Computed values

formula & space group & theory & computed band gap [eV] \\
\hline
RhIrI4Cl2 & C2 & DFT-HSE06 & 1.99 \\
hafnium oxysulfide (HfOS) & P213 & DFT-HSE06 & 3.99 \\